We ran GGA-PBEsol on Re3Si (space group Pm-3n) and found that its theoretical electronic band gap is 0.00 eV.

When Al4B4N5As3 (space group P3m1, no. 156) is calculated with MACE-MPA-0 (machine-learned potential), the average volume per atom is 12.0 Å³/atom.

We ran GGA-PBEsol on Lu2ScAlO6 (space group I4/m) (at 4 GPa) and found that its me* is 0.90 m_e.

We ran PET-MAD-S 1.6 (machine-learned potential) on YAl4BN6 (space group P3m1, no. 156) and found that its lowest Γ-point phonon frequency excluding acoustic modes (imaginary reported as negative) is -68.88 1/cm.

We ran WC on a two-dimensional crystal of GaTe and found that its me* is 0.28 m_e.

When InAlS3 (space group P63/mmc, no. 194) (under uniaxial strain of -1% in the [11-20] direction) is calculated with GGA-PBEsol, the c is 15.22 angstrom, the ρ is 3.882 g/cm³, the average nearest-neighbor distance is 2.412 angstrom, the minimum first-shell coordination distance d_min of S is 2.267 angstrom, the first-shell S bond distance (max.) is 2.658 angstrom and the mean strain normal to the load axis is 0.372 %.

When cubic perovskite TlMnF3 (under uniaxial strain of +1.5% in the [001] direction) is calculated with r²SCAN (remark: doubtful), the me* is 0.48 m_e.

We ran GGA-PBE on GaGe2SbTe5 (space group P3m1) (-0.75% biaxial strain in the (0001) plane) and found that its theoretical electronic band gap is 0.00 eV.